First-principles data

We ran HSE on a Hf vacancy (V_Hf) in monoclinic HfO₂ [#14] (charge -1, spin 1/2, about C1 symmetry, nucleus: Hf with 7 O at 2.02 to 2.26 Å, 3.1 Å from the atom with the most spin) (remark: the state is in doubt; the isotropic part lacks core polarization) and found that its ¹⁷⁷Hf A-tensor eigenvalue of smallest magnitude is -4.15 MHz, its ¹⁷⁷Hf principal hyperfine coupling constant (middle by magnitude) is -5.36 MHz and its largest-magnitude principal value of the ¹⁷⁷Hf hyperfine tensor is -6.16 MHz. We ran HSE on a Hf vacancy (V_Hf) in ordered Hf₀.₅Zr₀.₅O₂ [#7] (polar orthorhombic phase, Hf and Zr in alternate (001) planes, charge -3, spin 1/2, about C1 symmetry, nucleus: Hf with 7 O at 2.02 to 2.24 Å, 2.11 Å from the atom with the most spin) (remark: this charge is never the stable one; the isotropic part lacks core polarization) and found that its ¹⁷⁷Hf A-tensor eigenvalue of smallest magnitude is -19.0 MHz, its ¹⁷⁷Hf principal hyperfine coupling constant (middle by magnitude) is -21.7 MHz and its largest-magnitude principal value of the ¹⁷⁷Hf hyperfine tensor is -22.5 MHz.